Simulation summary

Compound; Symmetry; Method; Result
hexagonal sodium cobalt sulfide Na6CoS4; P63mc, no. 186; r²SCAN; "shortest Co–S distance 2.32 angstrom; shortest Na–S distance 2.74 angstrom"
trigonal ordered Hf0.2Ti0.8Se2; P-3m1, no. 164; r2SCAN+rVV10; "shortest Ti–Se distance 2.56 angstrom; shortest Hf–Se distance 2.64 angstrom"
monoclinic C13H10ClI2N; C2/c, no. 15; r2SCAN+rVV10; "shortest H–N distance 1.04 angstrom; shortest C–H distance 1.08 angstrom; shortest C–N distance 1.35 angstrom; NN C–C separation 1.37 angstrom; shortest H–Cl distance 2.04 angstrom; NN I–I separation 2.79 angstrom"
LaRh2Pd3; Cmmm; r²SCAN; "NN Rh–Rh separation 2.63 angstrom; shortest Rh–Pd distance 2.66 angstrom; shortest La–Pd distance 3.07 angstrom"
tetragonal intermetallic LaRhGa2Al4; P4/mmm, no. 123; r²SCAN; "NN Ga–Ga separation 2.44 angstrom; shortest Rh–Al distance 2.52 angstrom; shortest La–Ga distance 3.24 angstrom"
trigonal barium manganese plutonium oxide Ba3Mn2PuO9; P-3m1, no. 164; r2SCAN+U; "shortest Mn–O distance 1.99 angstrom; shortest Pu–O distance 2.08 angstrom; shortest Ba–O distance 2.80 angstrom"
triclinic copper iodide CuI3; P-1, no. 2; r2SCAN+rVV10; shortest Cu–I distance 2.60 angstrom
Ag5In; Cmmm; r²SCAN; "NN Ag–Ag separation 2.87 angstrom; shortest Ag–In distance 2.93 angstrom"
tetragonal intermetallic CaPdIn6; P4/mmm, no. 123; r²SCAN; "NN In–In separation 2.75 angstrom; shortest Pd–In distance 2.78 angstrom; shortest Ca–In distance 3.52 angstrom"
cubic zinc tin fluoride ZnSnF6; Fm-3m, no. 225; r²SCAN; "shortest Sn–F distance 1.97 angstrom; shortest Zn–F distance 2.01 angstrom"
orthorhombic cesium plutonium oxide Cs2PuO3; Cmc21, no. 36; r2SCAN+U; "shortest Pu–O distance 2.04 angstrom; shortest Cs–O distance 2.98 angstrom"
orthorhombic yttrium iron germanide YFe6Ge6; Immm, no. 71; r²SCAN; "shortest Fe–Ge distance 2.49 angstrom; NN Ge–Ge separation 2.50 angstrom; shortest Y–Ge distance 2.84 angstrom"
Nb3Se4S2; P3m1; r2SCAN+rVV10; "shortest Nb–S distance 2.50 angstrom; shortest Nb–Se distance 2.60 angstrom"
monoclinic C3H12BN; P21/c, no. 14; r2SCAN+rVV10; "shortest H–N distance 1.02 angstrom; shortest C–H distance 1.09 angstrom; shortest H–B distance 1.21 angstrom"
monoclinic silver palladium chloride AgPdCl6; C2/c, no. 15; r2SCAN+rVV10; "shortest Pd–Cl distance 2.30 angstrom; shortest Ag–Cl distance 2.49 angstrom"
orthorhombic Tl2TeBr; Cmcm, no. 63; r2SCAN+rVV10; "NN Te–Te separation 3.04 angstrom; shortest Tl–Te distance 3.22 angstrom; shortest Tl–Br distance 3.40 angstrom"